With DFT-r2SCAN, we obtain for the (111) surface of L12 Pt3In (Pm-3m) (9.2 Å film) a γ$_{surf}$ of 1.44 J/m².

Calculations on Sc substituting for In in rock-salt InAs (Fm-3m) (1 in 16) with DFT-HSE06 (remark: doubtful: it includes the strain energy of another functional's geometry) yield a substitutional energy of -2.36 eV.